Calculated properties

According to r2SCAN, Ga3Pt2Pd5 (space group C2/m) has a ⟨V_Bader⟩(Pd) of 15.6 Å3, a ⟨V_Bader⟩(Pt) of 18.2 Å3 and a ⟨V_Bader⟩(Ga) of 11.0 Å3. According to r2SCAN, Ti3VGe2C2 (space group P3m1) has a theoretical band gap of 0.00 eV. At the r²SCAN+U+rVV10 level, C2H9Cl2NNiO4 (space group P21) shows a magnetization M of 0.11 μ_B/atom. At the r2SCAN level, YScMgRu (space group P4mm) shows an unscreened free-carrier plasma energy ħω_p of 3.50 eV, a smallest principal Drude plasma energy ħω_p of 3.06 eV, a first (lowest) plasmon energy of 11.47 eV, a solar energy absorption of an opaque layer of 44 %, a daylight transmittance of a 10 nm film of 25 % and a width of the hyperbolic frequency range of 0.00 eV. According to r²SCAN+rVV10, C15H18O3S (space group P21) has a CBM effective mass of 7.40 mₑ. According to r²SCAN shifted to the HSE06 gap, CsCm2Ti2NbO10 (space group Cm) has a n (E ∥ a, λ = 589 nm) of 2.14, a refractive index along the b axis at 589 nm of 2.15 and a c-axis refractive index at 589 nm of 2.20. According to r2SCAN, WVB2 (space group Amm2) has an imaginary part of the interband dielectric function at 0.5 eV of 52, an imaginary part of the interband dielectric function at 0.75 eV of 40, an imaginary part of the interband dielectric function at 1 eV of 30, an imaginary part of the interband dielectric function at 1.25 eV of 29, an imaginary part of the interband dielectric function at 1.5 eV of 25 and an imaginary part of the interband dielectric function at 2 eV of 20. According to r²SCAN shifted to the HSE06 gap, RhK6F12 (space group P-1) has a RI (long-wavelength limit) of 1.50, an ion-clamped dielectric constant of 2.24, a refractive index n (λ = 589 nm) of 1.55, a long-wavelength birefringence of 0.129, a birefringence value (Δn) at λ = 589 nm of 0.204 and a threshold energy for direct absorption of 1 per micrometer of 2.61 eV.